First-principles data

Tb₃InN in Pm3̄m by DFT-PBE (remark: 4f moments left out) -> net magnetization 0.0 μ_B/atom